DFT results

Ba2TiTa2WO12 [P3, trigonal] by r²SCANh, of the electrons alone, at long wavelengths → birefringence Δn 0.256, refractive index n 1.925
AlB2-type VB2 [P6/mmm, hexagonal] by DFT-r2SCAN → computed band gap 0.00 eV [experiment: band gap = 0 eV (a metal, no gap)]
CsVN2 [Cmce] by DFT-r2SCAN → volume 20.6 A^3/atom
CuTi6Nb3O20 [P2/c, monoclinic], NSP calculation by DFT-HSE06 → computed smallest direct gap 1.56 eV, ρ 4.92 g cm⁻³
LiGe2SbTe4 [R3m] by r²SCAN+rVV10 → B0 38 GPa
Na3CaCrRe3B8P16 [R3m, rhombohedral] by DFT-HSE06 → ρ 4.77 g cm⁻³, decomposition energy (negative if stable) 99 meV atom⁻¹
LuTiTaO6 [P21/c] by DFT-HSE06 → volume 11.5 A^3/atom
Y2W3O12 [C2/c, monoclinic] by r²SCAN0 → net spin moment 0.00 μ_B/atom
LiMg2In3 [P4/mmm, tetragonal], spin-orbit: if heavy by phonons alone in r²SCAN, at 300 K → ρph(300 K) from r2SCAN with any SOC correction 7.35 micro-ohm cm, electron MFP at 300 K (r²SCAN, incl. SOC correction if any) 14.0 nm
CaNd2YSc4Te8 [C2/m, monoclinic], NSP calculation by DFT-r2SCAN → volume 28.3 A^3/atom
Ni6GeO8 [Cmmm] by r²SCAN+U+rVV10 → net spin moment 0.00 μ_B/atom
TiAl4C4 [P-3m1, trigonal] by DFT-r2SCAN → E_form -0.34 eV atom⁻¹
CaGa2N2 (10-11) surface [P63/mmc, hexagonal] by DFT-r2SCAN → γ_surf 1.37 J/m2
Au3ScO6 [P-1], temperature: 900, bands: hse06, carriers: electrons, doping: 19 by strained cells' stresses (r²SCAN) → longitudinal modulus M passed to AMSET 171 GPa
Ca3NdTbTe3Se2 [R3m, rhombohedral], wavelength: 633, thickness: 10 by r²SCAN, for the best-conducting or the mean polarisation → lowest plasmon excitation energy (polarization-averaged or polarized along the best-conducting direction) 1.66 eV
LaSb9As [P4/nmm, tetragonal] by DFT-PBEsol → volume 28.1 A^3/atom
Zn4SiO6 [P21, monoclinic] by DFT-r2SCAN → static εr 7.2
LaNiC [P42/mmc], (101) surface, no spin by DFT-r2SCAN → γ_surf 1.45 J/m2
LiNbO2F2 [P21], (100) surface by DFT-r2SCAN → γ_surf 0.50 J/m2
ordered Mg0.5Zn0.5BeS2 [I-4, tetragonal], temperature: 300, grain: 20, mass of: Zn, mass: 24.3 by Boltzmann equation in r²SCAN, with Zn's mass set to 24.3 → direction-averaged κL (20 nm grains, 300 K, r²SCAN phonon BTE, one element's mass changed) 6.25 W/m-K
NaAg2 [Fd-3m, cubic] by revTPSS → net spin moment 0.00 μ_B/atom
PbSc2O2 [I4/mmm, tetragonal] by DFT-r2SCAN → B0 75 GPa
BaAl2O4 [P-31m, trigonal] by r²SCANh → static εr 11.6
Ni6Si2B [P-62m, hexagonal] by DFT-PBEsol → E_form -0.55 eV atom⁻¹